DFT results

- GaCdMg2Ba (I4mm, No. 107): HSE volume 28 Å³/atom
- SnSi3Ge4 (P-43m, No. 215): r2SCAN+SOC volume 23 Å³/atom
- ZnCdSSe (P-6m2, No. 187): PBEsol+U volume 19 Å³/atom
- CaSrS4 (P2/c, No. 13): SCAN+rVV10 directionally averaged hole effective mass (harmonic mean) 0.632 m0